Simulation summary

[r²SCAN+D4] CuAu-ordered Ga2SbAs (P-4m2) (remark: doubtful: it includes the strain energy of another functional's geometry): energy of mixing from GaSb and GaAs in the F-43m structure = 34.93 meV/atom